Compound; Space group; System; Functional; Workfunction [eV]
MgPtPd4; Cmmm; (100) surface, 3.9 Å film; mBEEF; 4.77
BaSnBi2; -; (001)-oriented film, ~9 Å thick, indexed on the ordered crystal's axes; HSE06; 3.90
(001)-oriented TaNbC2 surface; No. 141; d_slab = 8.9 Å; PBEsol; 3.67
(11-20)-oriented Ti2ZrMoC4 surface; No. 160; d_slab = 6.2 Å; PBEsol; 3.64
(110)-oriented CoPt2Cu surface; No. 123; d_slab = 5.7 Å; LDA; 5.31
(001)-oriented PtGeSb surface; No. 14; d_slab = 11.7 Å; PBEsol; 4.63
HfNiGe2; P4/nmm; (100) surface, 5.7 Å film; HSE06; 4.46
(11-20)-oriented BaAuZnIn surface; No. 160; d_slab = 9.1 Å; LDA; 2.77
MoPd7; I4/mmm; (100) surface, 7.8 Å film; HSE06; 4.85
WIr3; Pm-3m; (111) surface, 8.9 Å film; WC; 5.44
Ru4RhAl5; -; (110)-oriented film, roughly 9 Å in thickness, a {310} face of the cubic parent, outermost aluminum substituted with platinum; vdW-DF3-opt1; 5.12
Y4HfRh5; P4/mmm; (110) surface, 7.0 Å film; PBEsol; 3.76
Fe5Co6Ga; Immm; (001) surface, 6.0 Å film; PBEsol; 5.03
Ir2CoAl; P3m1; (11-20) surface, 4.1 Å film; PBEsol; 4.59
(100)-oriented Hf2WTiO8 surface; No. 35; d_slab = 10.0 Å; r2SCAN; 4.50
(100)-oriented ZrCoSi3 surface; No. 65; d_slab = 5.7 Å; r2SCAN; 4.73